Simulation summary

DD-PBE0 on HSE06 geometries run on rutile germanium(IV) oxide, Ir-on-Ge substitution (Ir_Ge), charge 0, spin 1/2, about D2h symmetry, nucleus: Ir with 6 O at 1.94 to 1.97 Å, part of the defect and with the most spin (remark: transition-metal guests' couplings missed their lab check; the orbital term is left out, and may be large; the isotropic part lacks core polarization) finished: anisotropic ¹⁹³Ir hyperfine constant b (A∥ = a + 2b) = -22.5 MHz